Crystal; Space group; Case; Theory; Remark; Formation energy E_f [eV]
SiBiTe3; -; Si_Bi^× center in a sheet, 30 atoms per supercell, pure elements as reference; LDA; doubtful: it includes the strain energy of another functional's geometry; 1.37
Mg5Zn; R32; neutral Zn vacancy, 48-atom cell, Zn-rich; GGA-PBEsol; doubtful; 0.91